Computed values

(101) surface of α-cristobalite SiO2 with 4.9 Q³ silanols/nm², band of the O-H stretch of weakly hydrogen-bonded OH bonded to Si (one mode per cell) at the reacting site after the step O-SiMe3* + Sn(NMe2)4 → O-Sn(NMe2)3* + SiMe3(NMe2) (earlier: SiMe3(NMe2) binds at O-H and loses NMe2 as HNMe2), 1.6 nm² cell by rev-vdW-DF2 (remark: such values missed their lab check in r2SCAN+rVV10; the product may have lower forms) => ν̃_harm 3541 1/cm
gallium mononitride, aluminum substituting for gallium adjacent to a vacancy on the gallium sublattice, charge -1, C1 symmetry, local vibrational mode: the 5th highest of 5, in a phonon gap by r²SCAN (remark: its lab check passed, but had no case like this) => ν_harm 389 1/cm
baddeleyite-type hafnium dioxide, magnesium substituting for hafnium adjacent to sulfur substituting for oxygen, charge +4, at a 3-fold site of O, C1 symmetry, local vibrational mode: the 2nd highest of 2 by PBEsol at r2SCAN's lattice (remark: its lab check passed, but had no case like this) => ν_harm 956 1/cm
(0001) face of beta-Si3N4 carrying 6.0 NH2 sites and 6.0 NH sites per nm², band of the Hf-N stretch of NH2 bonded to Hf (mixed with the rock of CH3 bonded to N; 2 modes per cell) at the reacting site before the step N-Hf(NH2)(NMe2)2* + NH3 → N-Hf(NH2)2(NMe2)* + HNMe2 (earlier: Hf(NMe2)4 binds at N-H and loses NMe2 as HNMe2, then NH3 replaces the grafted group's NMe2 with NH2, releasing HNMe2), 1.5 nm² cell by rev-vdW-DF2 (remark: such values missed their lab check in r2SCAN+rVV10; less sure, as it couples to atoms that were held) => intensity-weighted band center in the harmonic approximation 511 1/cm
bare Mo(110), band of the up-and-down vibration of H bonded to three Mo (mixed with the in-plane vibration of H bonded to three Mo; one mode per cell) at the reacting site after the step Et* → CH2=CH2* + H* (earlier: Et is adsorbed alone), 1.1 nm² cell by rev-vdW-DF2 (remark: such values missed their lab check in r2SCAN+rVV10; the product may have lower forms) => ν̃_harm 1163 1/cm
bare Ru(0001), band of the antisymmetric deformation of CH3 bonded to Al (2 modes per cell) at the reacting site after the step AlMe3 → AlMe2* + Me*, 1.0 nm² cell by rev-vdW-DF2 (remark: such values missed their lab check in r2SCAN+rVV10; the product may have lower forms) => intensity-weighted band center in the harmonic approximation 1392 1/cm
amorphous InGaZnO4 with a surface OH density of 6.9 nm⁻², band of the Ga-O stretch of O bonded to Ga and Si (one mode per cell) at the reacting site after the step O-SiH2(NHtBu)* + H2O → O-SiH2(OH)* + tBuNH2 (earlier: SiH2(NHtBu)2 binds at O-H and loses NHtBu as tBuNH2), 1.2 nm² cell by PBEsol (remark: such values missed their lab check in r2SCAN+rVV10; one small patch, and a learned potential made the glass; the product may have lower forms) => ν̃_harm 522 1/cm